Calculated properties

Compound	Case	Theory	Remark	Molecular adsorption energy (negative if bound) [eV]
amorphous SiO2 with 4.1 OH per nm²	bis(2,4-dimethylpentadienyl)ruthenium adsorbed on a full inhibitor layer of bis(dimethylamino)dimethylsilane (bound by SiMe2(NMe2)2 + H* → SiC4H12N* + C2H7N; 2.1 per nm²), 1.45 nm² cell	optB88-vdW//r²SCAN+rVV10	not checked against measurements; one patch of a glass that a learned potential made; the slab has a lower form	-1.20